Simulation summary

* Rb2S, (111)-oriented slab, approx. thickness 9 Å, Cs instead of the outermost Rb: PBE computed Eg 1.52 eV
* zinc-blende ScN (F-43m): PBEsol computed Eg 2.36 eV; vs experimental value: ScN (Fm-3m): band gap 0.9 eV
* Al2LiNaS4(11-20) surface (P3m1, no. 156), 9.6 Å thin film: PBEsol computed Eg 2.25 eV
* zincblende SiGe: PBE computed Eg 0.63 eV; vs experimental value: Si0.5Ge0.5 (alloy, amorphous): optical gap 1.45 eV (film, hydrogenated a-Si,Ge:H, about 50 at.% Ge, glow discharge, Tauc plot)